First-principles data

CoZnTi4N2 (Amm2, orthorhombic)
functional: HSE06
calculated band gap Eg: 0.00 eV